[DFT-PBEsol] β-Si3N4 in P63/m, -0.75% uniaxial strain along [0001]: hole mass (harmonic mean over directions) = 1.030 m_e, energy relative to the unstrained cell = 0.950 meV/atom, uniaxial stress, positive in tension = -3.751 GPa
[DFT-PBEsol] AlGa₂InP₄ in Pm, +1.5% (010) biaxial strain, out-of-plane dimension fixed: energy relative to the unstrained cell = 5.696 meV/atom, mean in-plane stress, positive in tension = 2.696 GPa
[bond-order (force field)] Cd₃ZnTe₄ in P-43m, -3.6% [110] uniaxial strain: energy relative to the unstrained cell = 6.517 meV/atom, uniaxial stress, positive in tension = -1.769 GPa
[DFT-PBEsol] AlInO₃ in R32, -0.5% (0001) biaxial strain (remark: doubtful): hole mass (harmonic mean over directions) = 1.735 m_e
[WC] CuAgNi₂ in Fm-3m: calculated band gap = 0.00 eV
[DFT-PBEsol] GeSiO₄ in P2₁: density = 2.923 g/cm³, mean distance to the nearest neighbour = 1.639 Å, lattice constant a = 4.979 Å, lattice constant b = 8.457 Å, lattice constant c = 5.094 Å, β of the conventional cell = 119.3 °
[DFT (LDA)] Mo₂Te₃S, freestanding sheet (remark: doubtful): ionization energy = 4.92 eV
[DFT-PBEsol] RbNaPtI6 in F-43m: formation energy = -0.87 eV per atom
[DFT-PBE] Fe₂VTi in P4/mmm: density of states within about 0.2 eV of the Fermi level = 0.924 states/eV per atom, mean Fermi velocity = 2.529 10⁵ m/s, spin polarisation near the Fermi level = 60.65 %, largest spin moment on one atom = 0.552 μB
[DFT-r2SCAN] GaIn₂LuO₆ in R3: electron effective mass = 0.26 electron masses
[DFT-PBE] Nd2MnIr3Si4 in P-4m2: volume = 17.1 Å³ per atom
[DFT-PBE] InAlSb2 in Pmn21, -0.75% biaxial strain in the (100) plane: volume = 33.0 Å³ per atom